At the HSE06 level, a Si dangling bond (backed by three C) with added O near the interface of SiO2 on the polar faces of 4H-SiC (0.8 Å into the 4H-SiC from interface 1, the Si face, (0001), of 4H-SiC against SiO2) (remark: one site in one model; the passivant also bonds to other atoms; the defect moves or rebonds away from this site) shows a total spin moment in charge state +1 of 0.00 Bohr magnetons, a distance from the O atom to its nearest bonded neighbor, C, in the +1 charge state of 1.526 Å and an atomic charge of O in the intrinsic atomic orbital basis, charge state +1 of -0.61 e.
According to HSE06, an O vacancy with added H near the interface of amorphous SiO2 on amorphous InGaZnO4 (1.6 Å into the amorphous SiO2 from interface 1) (remark: one site in one model; the passivant doesn't stay bonded at the defect) has a total spin moment in charge state +1 of 0.00 Bohr magnetons, a distance from the H atom to its nearest bonded neighbor, O, in the +1 charge state of 0.968 Å and an atomic charge of H in the intrinsic atomic orbital basis, charge state +1 of 0.43 e.
According to HSE06, an O vacancy decorated with H and F near the interface of amorphous Al₂O₃ on amorphous InGaZnO₄ (within non-crystalline InGaZnO₄, 0.7 Å from interface no. 2) (remark: one site in one model) has a total spin moment in charge state +2 of 0.00 Bohr magnetons.
According to HSE06, a Si dangling bond (backed by three Si, a model of the Pb1 centre) with added S near the interface of SiO2 on Si(001) (0.7 Å into the Si from interface 2) (remark: one site in one model) has a total spin moment in charge state -1 of 0.00 Bohr magnetons, a distance from the S atom to its nearest bonded neighbor, Si, in the -1 charge state of 2.047 Å and an atomic charge of S in the intrinsic atomic orbital basis, charge state -1 of -0.66 e.